DFT results

| compound | case | theory | remark | result |
|---|---|---|---|---|
| bilayer of GaSe-type GaInS2 (S-In-Ga-S from the bottom) on SnS2 in AbC CaaC stacking | stacking listed bottom to top, anions in uppercase, layers strained to a common in-plane lattice constant | HSE06-D3(BJ) on r2SCAN+rVV10 geometries | not checked against measurements; sensitive to the layer spacing, which this method didn't relax | energy relative to AbC AbbA stacking 105.74 meV per unit cell |
| bilayer of GaSe-type Ga2SeTe (Se-Ga-Ga-Te from the bottom) on ZrSe2 midway between AbC AbbA and AbC BccB stacking | stacking listed bottom to top, anions in uppercase, layers strained to a common in-plane lattice constant | DFT-LDA | not checked against measurements; rough, as the gap is nearly or fully closed | energy relative to AbC AbbA stacking 34.94 meV per unit cell; interlayer spacing d (between the facing atomic planes) 3.082 Å; electrostatic potential difference (vacuum above minus vacuum below) 512.8 mV |
| bilayer of GaSe-type GaInS2 (S-In-Ga-S from the bottom) on SnSe2 in AbC BccB stacking | stacking listed bottom to top, anions in uppercase, layers strained to a common in-plane lattice constant | optB86b-vdW | not checked against measurements; sensitive to the choice of valence shells | energy relative to AbC AbbA stacking 5.58 meV per unit cell; interlayer spacing d (between the facing atomic planes) 3.060 Å |
| parallel bilayer of GaSe-type AlSe on PtSe2 midway between AbC AbbA and AbC BccB stacking | stacking listed bottom to top, anions in uppercase, layers strained to a common in-plane lattice constant | DFT-LDA | not checked against measurements | energy relative to AbC AbbA stacking 18.65 meV per unit cell; interlayer spacing d (between the facing atomic planes) 3.144 Å; electrostatic potential difference (vacuum above minus vacuum below) 223.0 mV |
| a parallel bilayer of GaSe-type InS on SnSe2 midway between AbC AbbA and AbC BccB stacking | sites lettered from the bottom, anions in capitals, strained to a common lattice | optB86b-vdW | not checked against measurements; sensitive to the choice of valence shells | energy relative to AbC AbbA stacking 21.66 meV per unit cell; interlayer spacing d (between the facing atomic planes) 3.115 Å |
| bilayer of GaSe-type GaInSe2 (Se-Ga-In-Se from the bottom) on SnSe2 in AbC CaaC stacking | stacking listed bottom to top, anions in uppercase, layers strained to a common in-plane lattice constant | HSE06-D3(BJ) on r2SCAN+rVV10 geometries | not checked against measurements; sensitive to the layer spacing, which this method didn't relax | energy relative to AbC AbbA stacking 132.57 meV per unit cell |